DFT results

HSE06 on r2SCAN geometries run on In-Ga-Zn oxide (amorphous, 1:4:1 metal atomic ratio), O atom (bonded to 3 Ga; 2.99 Å from the defect) at an O vacancy holding two H (charge +2; as one H on metal and a hydroxyl; the missing O was bonded to 3 Ga; nearest metals Ga at 1.8 Å, Ga at 2.4 Å, Ga at 2.8 Å, Ga at 2.9 Å and Ga at 3.1 Å) (remark: such values missed their lab check; a learned potential made the glass) finished: ¹⁷O NMR quadrupolar coupling parameter C_Q = 5.79 MHz
PBEsol on r2SCAN geometries run on cubic Au in Fm-3m, P_Au at the unstable stacking fault along the 1/6[11-2] slip path on (111) (remark: not checked against measurements; a lower structure may be missing) finished: ΔE_seg (site adjacent to the fault plane, nearest position, negative = segregation favored) = -0.060 eV
scalar-relativistic LDA run on free pair of neutral hydrogen and cadmium atoms, lowest electronic state found, relative to the separate atoms (remark: not checked against measurements) finished: E_int at R = 0.6 Å = 61.46 eV, E_int at R = 0.7 Å = 35.85 eV, E_int at R = 0.8 Å = 21.51 eV, E_int at R = 0.9 Å = 12.94 eV, E_int at R = 1 Å = 7.592 eV, E_int at R = 1.1 Å = 4.182 eV
PBEsol run on the Si vacancy on Si-terminated A15 Mo3Si(111), ideal cut, lowest-energy termination (remark: the same calculation in r2SCAN missed its lab check on pure metals' adatoms; may not be converged with the cell's size; this ideal face wouldn't be stable in equilibrium) finished: activation energy for migration = 2.28 eV, diffusion activation energy Q = E_f + E_m, stoichiometric crystal at 300 °C = 3.55 eV
PBEsol run on clean Si(111)-2×2 with adatoms, band of the antisymmetric Si-H stretch of SiH2 bonded to two Si (one mode per cell) at the reacting site after the step Si2H6(g) → Si2H5* + H* (at an adatom and the nearest rest atom (bare Si and bare Si)), 1.5 nm² cell (remark: the product may have lower forms) finished: bond length averaged over the stretching bonds = 1.504 Å
harmonic transition-state theory on optB88-vdW//rev-vdW-DF2 run on the reaction CH3NCCH2* + O* → CH2CNCH2* + OH* on Cu(111) (remark: the same calculation in rev-vdW-DF2 missed its lab check on barriers) finished: base-10 logarithm of the per-site forward rate constant in s⁻¹ at 200 °C and unit coverages = 6.4, base-10 logarithm of the per-site forward rate constant in s⁻¹ at 300 °C and unit coverages = 7.5, base-10 logarithm of the per-site forward rate constant in s⁻¹ at 400 °C and unit coverages = 8.3, common logarithm of the rate constant of the back reaction in s⁻¹ per site, at 300 °C and unit coverages = 5.0
harmonic transition-state theory on r2SCAN+rVV10//rev-vdW-DF2 run on MoOI3* dissociation to MoOI2* + I* at the (321) surface of molybdenum (remark: the same calculation in rev-vdW-DF2 missed its lab check on barriers; a bond is so stretched that an adsorbate may be little more than its pieces; the barrier may be too low, as DFT didn't follow the whole path) finished: common logarithm of the rate constant of the back reaction in s⁻¹ per site, at 300 °C and unit coverages = 2.8
r2SCAN+rVV10 run on self-supporting (101)-cut sheet of orthorhombic HfO2 (polar space group Pmn2_1, No. 31) made up of 6 layers of cations, indexed on a 3.4 × 5.1 × 3.8 Å cell, bare, faces named by its polarization as cut (remark: this method missed its lab check; the film left that phase as it relaxed, and what it became depends on the search) finished: interlayer relaxation between cation layers 1 and 2 relative to the bulk (numbered from the positive polar surface) = 4.4 %, interlayer relaxation between cation layers 2 and 3 relative to the bulk (numbered from the positive polar surface) = 4.2 %, interlayer relaxation between cation layers 3 and 4 relative to the bulk (numbered from the positive polar surface) = 4.0 %, interlayer relaxation between cation layers 4 and 5 relative to the bulk (numbered from the positive polar surface) = 4.2 %, interlayer relaxation between cation layers 5 and 6 relative to the bulk (numbered from the positive polar surface) = 4.4 %
transition-state theory with Eckart tunneling on r2SCAN-D4//ωB97X-D3(BJ) run on gas-phase reaction HN(CH3)2 + Si(NH2)4 → NH3 + Si(NH2)3(N(CH3)2), second reactant: a molecular model of an amino group; surface modeled: silicon nitride (remark: not checked against measurements; part of the path wasn't followed, so the barrier may be higher) finished: base-10 logarithm of the limiting high-pressure rate constant k_∞ in cm³ molecule⁻¹ s⁻¹ at 100 °C = -27.8, base-10 logarithm of the limiting high-pressure rate constant k_∞ in cm³ molecule⁻¹ s⁻¹ at 200 °C = -25.2, base-10 logarithm of the limiting high-pressure rate constant k_∞ in cm³ molecule⁻¹ s⁻¹ at 300 °C = -23.4, base-10 logarithm of the limiting high-pressure rate constant k_∞ in cm³ molecule⁻¹ s⁻¹ at 400 °C = -22.1
PBEsol ΔSCF on r2SCAN geometries run on molybdenite (MoS2) in P63/mmc, C–C defect pair (C_S–C_S), 2H polytype, at the measured lattice, charge -2, atom: S with 3 Mo at 2.39 to 2.42 Å, 3.2 Å from the defect (remark: such values missed their lab check, which had only other elements) finished: S 2p core-level shift (CLS) referenced to the ideal bulk crystal = -0.90 eV
transition-state theory on r2SCAN+rVV10 run on isolated Ir adatom on Ta(100) (remark: this method missed its lab check on barriers; the prefactor is assumed, and may be tenfold off) finished: exchange rate per path with a surface atom at 25 °C = 1.1e-22 s⁻¹, exchange rate per path with a surface atom at 100 °C = 8.5e-16 s⁻¹, exchange rate per path with a surface atom at 250 °C = 6.4e-08 s⁻¹, exchange rate per path with a surface atom at 400 °C = 0.0015 s⁻¹
r2SCAN with half a core hole run on amorphous indium zinc oxide with an atomic In:Zn ratio of 1:3, O atom (neighbours Zn at 1.97 Å (which has 4 O), Zn at 2.00 Å (4 O), Zn at 2.02 Å (5 O), In at 2.11 Å (6 O)), defect-free, quenched sample 1, 1 eV broadening, energy scale calibrated to ZnO's measured peak (remark: not checked against measurements; a learned potential made the glass) finished: O K-edge XAS peak cross-section (1st of 3 peaks) = 1.03 Mb, cross section at the 2nd of 3 maxima in the O K-edge NEXAFS = 1.09 Mb, σ_abs at the 3rd of 3 O K-edge peaks = 0.59 Mb
ωB97X-D3(BJ) run on gaseous MoPhF5⁺, doublet, rearranged, cation of: pentafluoro(phenyl)molybdenum finished: minimum Mo-C distance = 3.182 Å, minimum Mo-F distance = 1.772 Å
r2SCAN-D4/SMD//B3LYP-D4 run on the aqueous cleavage of the Si-O bond of SiF3-OSi(OH)3 (a cluster model of SiO2) by NH2O⁻, 3 further explicit waters, etchant at 1 mol/L, associative path (remark: this method missed its lab check) finished: Gibbs energy of activation at 25 °C taken as the largest increase from the reactants or any preceding minimum on or off the reaction path = 51.4 kJ/mol, log₁₀(k_TST/s⁻¹) per bond (25 °C, [etchant] = 1 M) = 3.8
r2SCAN with semicore states run on In-Ga-Zn oxide (amorphous, 4:2:3 metal atomic ratio), defect-free (remark: such values missed their lab check; a learned potential made the glass) finished: per-sample mean magnitude of the ¹⁷O nuclear quadrupole coupling constant C_Q, averaged across 6 quenched samples = 3.43 MHz, average magnitude of the ¹⁷O quadrupole coupling constant C_Q, lowest of 6 melt-quenched structures = 3.32 MHz, average absolute oxygen-17 quadrupole coupling constant C_Q (largest of 6 quenched samples) = 3.61 MHz, scatter (1σ) of the mean size of the quadrupole coupling C_Q of ¹⁷O (over 6 quenched samples) = 0.12 MHz, mean size of the quadrupole coupling C_Q of ⁶⁷Zn (mean over 6 quenched samples) = 22.3 MHz, mean size of the quadrupole coupling C_Q of ⁶⁷Zn (lowest of 6 quenched samples) = 20.0 MHz
vdW-DF2 run on adsorbed NH3 on bare Ni(111), coverage 1.20 per nm², intact finished: shortest N_ads–Ni_surf bond distance = 2.10 Å
r2SCAN+rVV10 run on Er-substituted polar orthorhombic HfO2 with Er on 6.25% of cation sites and 1.56% of the O sites vacant to compensate it, (111) film at 0% biaxial strain, one quasi-random Hf30Er2O63 cell, single domain, axis 1 the long one and 3 along the polarization as counted from fluorite finished: frozen-ion piezoelectric constant e33 = 0.58 C/m2, e33^int = -1.85 C/m2, frozen-ion elastic constant C33 = 444 GPa
r2SCAN on HSE06 geometries run on GaN, Zn replacing Ga, charge 0, spin 1/2, about Cs symmetry, nucleus: Ga with 4 N at 1.93 to 1.95 Å, 1.95 Å from the atom with the most spin finished: ⁶⁹Ga quadrupole coupling constant = 4.90 MHz, spin-up minus spin-down electron count in the atom's Voronoi cell = -0.003 electrons
r2SCAN run on polar orthorhombic (Pca2_1) Hf0.5Zr0.5O2, Y on 3.12% of cation sites, Ga on 3.12% of cation sites, compensating O vacancies on 1.56% of O sites, stress-free, one quasi-random Hf15Zr15YGaO63 cell (remark: not checked against measurements) finished: cell parameter a = 5.262 Å, cell parameter b = 5.057 Å, lattice constant c = 5.090 Å
r2SCAN run on amorphous InGaZnO4, O atom (bonded to 1 In, 2 Ga and 1 Zn; 2.58 Å from the defect) at an O vacancy holding two H (charge +2; as one H on metal and a hydroxyl; the missing O was bonded to 2 In and 1 Ga; nearest metals Ga at 1.8 Å, In at 2.1 Å, In at 3.0 Å, Ga at 3.7 Å and Ga at 3.7 Å) (remark: such values missed their lab check; a learned potential made the glass; the sign means little, as η is near 1) finished: ¹⁷O NMR quadrupolar coupling parameter C_Q = -3.74 MHz, EFG asymmetry parameter η = 0.98
ωB97M-V//ωB97X-D3(BJ) run on gaseous Ir(CO)(NO)⁺, cation of: carbonyl(nitrosyl)iridium finished: spin multiplicity of the ground state = 2
rev-vdW-DF2 run on H atom at an interstitial site inside a suspended 1T-PtSe2 monolayer finished: stable charge state at midgap Fermi level = 0.00 e
HSE06 on r2SCAN+rVV10 geometries run on anatase TiO2 with 1 Sr for Ti and 2 Ta for Ti in 8 formula units, lowest arrangement found, stress-free (remark: the same calculation in r2SCAN+rVV10 missed its lab check; these methods wrongly put other TiO2 phases below rutile) finished: relative energy (rutile = 0) = -144.0 meV per formula unit
ωB97M-V//ωB97X-D3(BJ) run on gaseous Sn(CH2tBu)Cl3, name: trichloro(neopentyl)tin finished: proportion of C 2p character in the vertically ionised molecular orbital = 49 %, proportion of Cl 3p character in the vertically ionised molecular orbital = 36 %, proportion of H 1s character in the vertically ionised molecular orbital = 5 %, proportion of Sn 5p character in the vertically ionised molecular orbital = 5 %, r_rms of the orbital vacated on vertical ionisation = 2.5 Å
rev-vdW-DF2 on r2SCAN+rVV10 geometries run on K adatom on free-standing O-doped 1H-WSe2 monolayer (one upper-face Se replaced by O) (remark: not checked against measurements) finished: E_b(top→bottom) through the sheet, referenced to the landing site = 7.90 eV, E_b(bottom→top) through the sheet, referenced to the landing site = 7.31 eV
rev-vdW-DF2//r2SCAN+rVV10 run on amorphous SiO2 surface with an OH density of 4.1 nm⁻², reaction O-H* + Ru(EtCp)(NC4H4) → O-Ru(EtCp)* + pyrrole (Ru(EtCp)(NC4H4) = (ethylcyclopentadienyl)(pyrrolyl)ruthenium) at a full inhibitor layer of acetic acid (bound by AcOH + OH* → C2H3O2* + H2O; 3.4 per nm²), less one molecule per cell,, 1.45 nm² cell (remark: not checked against measurements; one patch of a glass that a learned potential made; the slab has a lower form) finished: ΔE_TS (vs. separated reactants) = 0.32 eV, activation barrier from the adsorbed state = 1.35 eV, inhibitor-induced shift in transition-state energy (inhibited minus uninhibited surface, each at its best site) = 0.74 eV, ΔE_rxn (separated reactants → adsorbed products) = 0.14 eV, ΔE, separated reactants → separated products = 0.69 eV
PBEsol run on (Mg, Ti) co-doped layered hexagonal GaN with 4.17% Mg and 4.17% Ti on the cation sites, layers held flat, stress-free, one quasi-random Ga44Mg2Ti2N48 cell (remark: the same calculation in HSE06 missed its lab check) finished: calculated VBM–CBM gap (counting any defect levels) = 1.50 eV
LAK with a full core hole on r2SCAN geometries run on In-Ga-Zn oxide (amorphous, 2:1:1 metal atomic ratio), O atom (neighbours Zn at 1.92 Å (which has 4 O), In at 2.12 Å (5 O), In at 2.14 Å (6 O), In at 2.56 Å (6 O)), defect-free, quenched sample 2, 1 eV broadening, energy scale calibrated to ZnO's measured peak (remark: not checked against measurements; a learned potential made the glass) finished: O K-edge XAS peak cross-section (1st of 3 peaks) = 0.83 Mb, cross section at the 2nd of 3 maxima in the O K-edge NEXAFS = 0.77 Mb, σ_abs at the 3rd of 3 O K-edge peaks = 0.65 Mb
optB88-vdW//rev-vdW-DF2 run on Cl adatom on Al/Sc-terminated Al3Sc(111) (remark: the same calculation in rev-vdW-DF2 missed its lab check) finished: ΔE_ads (negative for stable adsorption) = -4.02 eV, formation energy referenced to gas-phase HCl and H2 = -1.81 eV
r2SCAN-D4//ωB97X-D3(BJ) run on gaseous SnMe3Ph, name: trimethyl(phenyl)tin (remark: not checked against measurements) finished: vertical ionisation energy (VIE) = 8.39 eV, adiabatic ionisation energy = 8.09 eV
r2SCAN+rVV10 run on Ge-doped polar orthorhombic ZrO2 (Pca2₁) with Ge on 3.12% of cation sites, stress-free, one quasi-random Zr31GeO64 cell, single domain, axis 1 the long one and 3 along the polarization as counted from fluorite (remark: not checked against measurements) finished: elastic stiffness coefficient c11 (Voigt notation) = 346 GPa, elastic stiffness coefficient c22 (Voigt notation) = 379 GPa, elastic stiffness coefficient c33 (Voigt notation) = 378 GPa, elastic stiffness coefficient c23 (Voigt notation) = 127 GPa, elastic stiffness coefficient c13 (Voigt notation) = 103 GPa, elastic stiffness coefficient c12 (Voigt notation) = 132 GPa
r2SCAN+rVV10 run on freestanding (210)-oriented brookite (Pbca) TiO2 film 2 cation layers thick, indexed on a 9.2 × 5.4 × 5.1 Å cell, bare (remark: not checked against measurements) finished: cation interlayer distance d_1,2, counted from the surface and averaged over the two sides of the slab = 3.491 Å